First-principles data

ωB97M-V/SMD//B3LYP-D4 with no outer waters predicts that [Al(CHO2)(H2O)5]²⁺(aq) (octahedral, singlet, ligand bound by 1 carboxyl O; ligand, in any protonation state: formate) has a Wiberg bond order of the Al–O(carboxyl) bond of 0.45, a min. Al–O(aqua) Wiberg bond order (WBO) of 0.36 and a max Wiberg BO for Al–aqua bonds of 0.39.